First-principles data

ordered InAs0.4Sb0.6 (#44) / rev-vdW-DF2 (remark: doubtful: it includes the strain energy of another functional's geometry) / formation enthalpy -0.10 eV/atom
CdPbTe2 (#160) / HSE06 / formation enthalpy -0.42 eV/atom
ordered ZrS1.5Te0.5 (#31) / LDA (remark: doubtful: it includes the strain energy of another functional's geometry) / formation enthalpy -1.45 eV/atom
CoRh3O8 (#166) / r²SCAN (remark: doubtful: it includes the strain energy of another functional's geometry) / formation enthalpy -0.78 eV/atom
WMoIrPt (#47) / r²SCAN / formation enthalpy -0.28 eV/atom
PbBiO2Br (#107) / PBEsol / formation enthalpy -1.30 eV/atom
ordered PdIn0.5Ga0.5 (#123) / PBEsol / formation enthalpy -0.57 eV/atom
Pd2Au3In3 (#189) / HSE06 / formation enthalpy -0.43 eV/atom